Calculated properties

Si(110) surface with each topmost Si atom bonded to one H atom, etch step (*Si)(*SiH)SiF2 + HF(g) + NH3(g) → (*Si)SiF3 + *SiH2 + NH3(g) (HF breaking the Si-Si chain bond, with NH3 as the proton's relay; once the site has reacted with 1 HF), 1.25 nm² slab model
functional: RPBE//r2SCAN+rVV10
remark: r2SCAN+rVV10 missed its lab check on barriers
activation barrier (from an intermediate): 0.97 eV
ΔE_TS vs. isolated reactants: 0.81 eV
backward activation energy E_a,b (adsorbed products as reference): 0.93 eV
overall activation energy (maximum energy rise from any state to any later state, desorption included): 1.33 eV

hydroxylated α-quartz SiO2(0001) (9.7 geminal silanols/nm²), etch step (*O)SiF3 + COF2(g) → *OCOF + SiF4(g) (COF2 breaking the last Si-O back bond; once the site has reacted with 1 HF), 1.44 nm² slab model
functional: rev-vdW-DF2//r2SCAN+rVV10
remark: r2SCAN+rVV10 missed its lab check on barriers
forward barrier from the adsorbed state: 2.76 eV
ΔE_TS vs. isolated reactants: 2.55 eV
backward activation energy E_a,b (adsorbed products as reference): 2.61 eV